DFT results

1. excess carbon atom in a-Ta36Si14N50, in one cell, at the most stable site, with nearby atoms Si 1.94, Si 1.95, Ta 2.12, Ta 2.15, Ta 2.47 Å away, without zero-point energy: RPBE on rescaled r2SCAN geometries (remark: not checked against measurements; a learned potential made the glass) solution energy at the most stable site (per atom, from diamond) 0.13 eV
2. excess oxygen atom in a-W4N, one cell, most stable site, distances to neighboring W atoms 2.08, 2.09, 2.14 and 2.14 Å, without ZPE correction: RPBE on rescaled r2SCAN geometries (remark: not checked against measurements; the glass itself settled at a site, which makes this unsure; a most stable site has a host atom moved to another place, and a lower one may have been missed; a learned potential made the glass) solution energy E_sol at the lowest-energy site (per atom, referenced to triplet O2 gas) -2.39 eV
3. excess fluorine atom in a-Ta2N, averaged over cells, excluding ZPE: PBEsol on rescaled r2SCAN geometries (remark: not checked against measurements; a cell of the glass isn't fully settled; a most stable site has a host atom moved to another place, and a lower one may have been missed; a learned potential made the glass) energy of solution per solute atom at the most favorable site with respect to gas-phase F2 -3.60 eV
4. excess boron atom in a-MoN, in one cell, at the most stable site, with nearby atoms N 1.42, N 1.44, N 1.48, Mo 2.41, Mo 2.55, Mo 2.66 Å away, without zero-point energy: RPBE on rescaled r2SCAN geometries (remark: not checked against measurements; a learned potential made the glass) solution energy at the most stable site (per atom, from α-rhombohedral B) -0.84 eV